DFT results

According to PET-OMAD-S (machine-learned potential), Zr2MgAl (space group Cmmm) has a bulk modulus of 80 GPa.

At the hybrid DFT (HSE06) level, Hf2Nb2Al3 (space group P6/mmm, hexagonal) shows a bulk modulus of 140 GPa.

According to DFT-PBEsol, Ca2LaTaSe6 (space group R-3) has a bulk modulus of 54 GPa.

According to DFT-PBEsol, LaAgOSe (space group P4/nmm, tetragonal) has a bulk modulus of 78 GPa.

At the DFT (LDA) level, Sc3TaO (space group Pm-3m, cubic) shows a bulk modulus of 127 GPa.

According to PET-OMAD-S (machine-learned potential), Ca2Ag2Al (space group Immm, orthorhombic) has a bulk modulus of 51 GPa.

According to DFT-PBEsol, CdLaSn (space group P6_3/mmc, hexagonal) has a bulk modulus of 61 GPa.

At the DFT-PBEsol level, V4SnO2Se (space group P-6m2, hexagonal) shows a bulk modulus of 164 GPa.

According to MACE-MPA-0 (machine-learned potential), ScInAl2N4 (space group C2/m) has a bulk modulus of 207 GPa.

At the PET-OMat-S (machine-learned potential) level, Be2Cd3S3Te2 (space group R3m, rhombohedral) shows a bulk modulus of 50 GPa.

According to DFT-PBEsol, BaSrMo2O8 (space group I-4m2, tetragonal) has a bulk modulus of 61 GPa.

At the DFT-PBEsol level, SrMgZn2Ga (space group Imm2) shows a bulk modulus of 49 GPa.

According to PET-MAD-S 1.6 (machine-learned potential), Ge7C (space group Amm2, orthorhombic) has a bulk modulus of 77 GPa.

At the DFT-PBEsol level, TiNb2CN2 (space group Cm) shows a bulk modulus of 297 GPa.

According to DFT-PBEsol, CsRbLi2Se2 (space group P4mm) has a bulk modulus of 21 GPa.

According to DFT-PBEsol, MgPdCuGa (space group F-43m) has a bulk modulus of 121 GPa.

At the rVV10 level, ZrSnSe2Te2 (space group P2/m, monoclinic) shows a bulk modulus of 32 GPa.

According to DFT-PBEsol, ZnCuAg4 (space group C2/m, monoclinic) has a bulk modulus of 124 GPa.

According to Stillinger-Weber (force field), Hg2CdSTe2 (space group Cm, monoclinic) has a bulk modulus of 48 GPa.

At the DFT (LDA) level, HfRhBi (space group F-43m, cubic) shows a bulk modulus of 150 GPa.

At the DFT-PBEsol level, ZrCu2Ga (space group P6_3/mmc, hexagonal) shows a bulk modulus of 144 GPa.

At the PET-OMat-S (machine-learned potential) level, Bi2ScAlO6 (space group R-3, rhombohedral) shows a bulk modulus of 122 GPa.

According to DFT-PBEsol, Ga3PAsSb (space group P3m1, trigonal) has a bulk modulus of 65 GPa.

According to PET-OMat-S (machine-learned potential), Sc2Ni5RhB4 (space group Cmmm, orthorhombic) has a bulk modulus of 211 GPa.

According to DFT-PBEsol, Rb2PdF3Br (space group Amm2, orthorhombic) has a bulk modulus of 18 GPa.

According to DFT-PBEsol, SrPdP (space group P6_3/mmc, hexagonal) has a bulk modulus of 83 GPa.

At the PET-OMAD-S (machine-learned potential) level, Li2ZnSi (space group F-43m, cubic) shows a bulk modulus of 59 GPa.

According to PET-OMAD-S (machine-learned potential), Ag4Pt2GaSi (space group P-6m2, hexagonal) has a bulk modulus of 130 GPa.

According to PET-OMat-S+D3(BJ) (machine-learned potential), As4Se3SBr4 (space group Cm) has a bulk modulus of 22 GPa.

According to DFT-PBEsol, Cu2ZrSTe2 (space group C2/m) has a bulk modulus of 51 GPa.

At the DFT-PBEsol level, TaNi2B2 (space group I4/mmm, tetragonal) shows a bulk modulus of 300 GPa.

According to MACE-MPA-0 (machine-learned potential), BaSr2ZrAl2O9 (space group P-3m1, trigonal) has a bulk modulus of 145 GPa.